Calculated properties

Formula, Case, Method, Mean length of its O-Hf bonds to the surface (before the kick) [Å], O-H bond length within the group (before the kick) [Å], Total Bader charge of the group (before the kick) [e], Bader charge of the kicked O (before the kick) [e], Mean Bader charge of the Hf bonded to it (before the kick) [e]
"fluorinated monoclinic HfO2(001), with 7.6 bridging F per nm², then modified (added HF: 0.9 per nm²)", "recoil ejection of OH from the surface, kick along the outward normal to the group OH as a whole, which has 2 O-Hf bonds to the surface and whose O lies 0.96 Å below the highest atom, 1.06 nm² cell at 0 K", r2SCAN meta-GGA, 2.09, 0.97, -0.61, -1.32, 2.71